Computed values

C16H10ZnN4O2 [P-1], +1.2% strain applied along the [100] axis; rVV10; volume per atom: 9.9 A^3/atom